DFT results

We ran r²SCAN+rVV10 on aniline adsorbed on dried amorphous SiO2, with strained, exposed Si and 1.4 free OH per nm² (intact molecule, surface coverage 0.69 nm^-2) (remark: this method missed its lab check; one small patch, and a learned potential made the glass; the surface is metastable, as it has a lower form) and found that its adsorption energy (negative if bound) is -1.78 eV.